DFT results

At the r2SCAN on r2SCAN+rVV10 geometries level, a surface Mo atom (bonded to 10 Mo, and to W of the adsorbate; level with the adsorbate-free surface's top heavy atom) beside intact adsorbed W(NtBu)2(NMe2)2 on clean Mo(110) surface (surface coverage 0.65 nm⁻²) (remark: partly dissociated, with a bond stretched by over 18%; at best metastable, as a reacted form is lower) shows a ground-state partial charge on Mo from Bader analysis of 0.01 e and a final-state Bader charge of Mo, including the core-hole charge of -0.47 e.
At the r²SCAN level, an added Mo atom in RhSi [Pnma] (having taken the site of one Rh, which it pushed off) shows a QTAIM atomic charge q(Mo) of 0.50 e, a Mo site moment, m(Mo) of 0.68 μB, a defect relaxation volume of 23.1 Å^3, a closest Mo-Si contact of 2.46 Å and a closest Mo-Rh contact of 2.61 Å.
According to r²SCAN, vacancy-assisted Mo migration in Ni3Si [Pm-3m] (occupying the Ni lattice site, associated with a missing Ni atom) has a Bader charge on Mo in the most stable configuration of 0.59 e, a Mo magnetic moment in the lowest-energy configuration of 0 μB, a ground-state relaxation volume of 3.4 Å^3, a shortest Mo–Ni interatomic distance in the most stable configuration of 2.44 Å and a shortest Mo–Si interatomic distance in the most stable configuration of 2.48 Å.
At the r²SCAN level, Mo migration by the vacancy mechanism in ScAl [Pm-3m] (on Al's site, paired with a vacancy of Al) shows a Bader charge on Mo in the most stable configuration of -1.64 e, a Mo magnetic moment in the lowest-energy configuration of 0 μB, a ground-state relaxation volume of -3.1 Å^3, a shortest Mo–Sc interatomic distance in the most stable configuration of 2.88 Å and a shortest Mo–Al interatomic distance in the most stable configuration of 3.27 Å.